Simulation summary

According to r2SCAN, wurtzite AlN [P63mc] (-1.5% biaxial strain in the (11-20) plane) has an out-of-plane strain ε⊥ for the (11-20) orientation of 0.983 %.

According to r2SCAN, hexagonal PbTe [P63/mmc, #194] (-2.4% biaxial strain in the (11-20) plane) has an out-of-plane strain ε⊥ for the (11-20) orientation of 2.733 %.

At the r2SCAN level, Mg2Zn3STe4 [R3m] (+0.5% biaxial strain in the (11-20) plane) shows an out-of-plane strain ε⊥ for the (11-20) orientation of -0.364 %.

At the r2SCAN level, rhombohedral InGaZnO4 [R3m, #160] (-1% biaxial strain in the (11-20) plane) shows an out-of-plane strain ε⊥ for the (11-20) orientation of 1.083 %.

According to r2SCAN, trigonal Ga2Al2AsSb3 [P3m1, #156] (+1% biaxial strain in the (11-20) plane) has an out-of-plane strain ε⊥ for the (11-20) orientation of -0.564 %.

At the HSE06 level, trigonal In3Al3Sb2As4 [P3m1, #156] (-2% biaxial strain in the (11-20) plane) shows an out-of-plane strain ε⊥ for the (11-20) orientation of 1.376 %.

According to r2SCAN, trigonal NiCuSb2 [P-3m1, #164] (+2% biaxial strain in the (11-20) plane) has an out-of-plane strain ε⊥ for the (11-20) orientation of -1.764 %.

At the r2SCAN level, W2MoGeC4 [P3m1] (-0.5% biaxial strain in the (11-20) plane) shows an out-of-plane strain ε⊥ for the (11-20) orientation of 0.574 %.

At the r2SCAN level, hexagonal AgAlO2 [P63/mmc, #194] (+1.5% biaxial strain in the (11-20) plane) shows an out-of-plane strain ε⊥ for the (11-20) orientation of -0.694 %.

According to r2SCAN, rhombohedral Ca2Pd3Si [R-3m, #166] (+1% biaxial strain in the (11-20) plane) has an out-of-plane strain ε⊥ for the (11-20) orientation of -0.706 %.

According to r2SCAN, Pt2NiAl3 [R3m] (+1% biaxial strain in the (11-20) plane) has an out-of-plane strain ε⊥ for the (11-20) orientation of -1.617 %.

At the r2SCAN level, hexagonal ScZrN [P-6m2, #187] (+1.5% biaxial strain in the (11-20) plane) shows an out-of-plane strain ε⊥ for the (11-20) orientation of -0.601 %.

According to r2SCAN, trigonal Ga4In2PSb5 [P3m1, #156] (-1.2% biaxial strain in the (11-20) plane) has an out-of-plane strain ε⊥ for the (11-20) orientation of 0.834 %.

According to r2SCAN, trigonal ordered Zn0.5Hg0.5Te [P3m1, #156] (-3% biaxial strain in the (11-20) plane) has an out-of-plane strain ε⊥ for the (11-20) orientation of 3.215 %.

At the r2SCAN level, trigonal ordered Sn0.5Ge0.5 [P3m1, #156] (+0.75% biaxial strain in the (11-20) plane) shows an out-of-plane strain ε⊥ for the (11-20) orientation of -0.354 %.

At the r2SCAN level, GaInAsSb [P3m1] (+0.75% biaxial strain in the (11-20) plane) shows an out-of-plane strain ε⊥ for the (11-20) orientation of -0.520 %.

At the r2SCAN level, NiAs-type ScTe (-2% biaxial strain in the (11-20) plane) shows an out-of-plane strain ε⊥ for the (11-20) orientation of 2.216 %.

According to r2SCAN, rhombohedral SrAlInSnO6 [R3, #146] (+2% biaxial strain in the (11-20) plane) has an out-of-plane strain ε⊥ for the (11-20) orientation of -0.939 %.

According to r2SCAN, trigonal BaSr2ZnSi2O8 [P-3m1, #164] (-2.25% biaxial strain in the (11-20) plane) has an out-of-plane strain ε⊥ for the (11-20) orientation of 1.821 %.

At the r2SCAN level, MgIr2Sn2 [P-3m1] (-1.5% biaxial strain in the (11-20) plane) shows an out-of-plane strain ε⊥ for the (11-20) orientation of 1.480 %.

According to HSE06, rhombohedral Be2Zn3Se4Te [R3m, #160] (-1% biaxial strain in the (11-20) plane) has an out-of-plane strain ε⊥ for the (11-20) orientation of 0.682 %.

At the r2SCAN level, hexagonal Ti2CuAg3 [P-6m2, #187] (+1.5% biaxial strain in the (11-20) plane) shows an out-of-plane strain ε⊥ for the (11-20) orientation of -1.348 %.

According to HSE06, hexagonal LiSrP [P-6m2, #187] (-2.4% biaxial strain in the (11-20) plane) has an out-of-plane strain ε⊥ for the (11-20) orientation of 0.868 %.

According to r2SCAN, trigonal InGa3P3Sb [P3m1, #156] (-0.8% biaxial strain in the (11-20) plane) has an out-of-plane strain ε⊥ for the (11-20) orientation of 0.620 %.

At the r2SCAN level, Zr2Se [P63/mmc] (+1.5% biaxial strain in the (11-20) plane) shows an out-of-plane strain ε⊥ for the (11-20) orientation of -1.328 %.

According to r2SCAN, ZnS [P3m1] (-1% biaxial strain in the (11-20) plane) has an out-of-plane strain ε⊥ for the (11-20) orientation of 0.810 %.

At the r2SCAN level, trigonal MgLaNi2P2 [P-3m1, #164] (-1% biaxial strain in the (11-20) plane) shows an out-of-plane strain ε⊥ for the (11-20) orientation of 0.710 %.

At the r2SCAN level, ZrAuZn4 [P6/mmm] (+0.8% biaxial strain in the (11-20) plane) shows an out-of-plane strain ε⊥ for the (11-20) orientation of -0.575 %.